Computed values

DFT-r2SCAN predicts that La3Y2Co2 (C2/m) has a largest local spin moment inside an integration sphere of 1.36 Bohr magnetons.